{"formula": "Ti5Ni4Ru", "sg": "P4/mmm, no. 123", "xc": "r2SCAN", "Vzz at the Ru nucleus [×10²¹ V/m²]": 2.78, "η of the EFG at Ru": 0.00, "magnitude of CQ(Ru) [MHz]": 30.9, "highest Ru NQR frequency [MHz]": 9.27}
{"formula": "NaZn4As3", "sg": "R-3m, no. 166", "xc": "HSE06", "calculated band gap [eV]": 0.76}
{"formula": "TlBS2", "sg": "R-3m, no. 166", "xc": "r2SCAN", "valence-band separation Ev1 − Ev2 [eV]": 0.00}
{"formula": "body-centered tetragonal zinc oxide", "xc": "r2SCAN", "Zn 3d electron count per atom (filled states)": 9.9, "Zn 3d-band center vs. VBM (occupied states) [eV]": -4.69, "O 2p electron count per atom (filled states)": 5.4, "O 2p-band center vs. VBM (occupied states) [eV]": -3.16}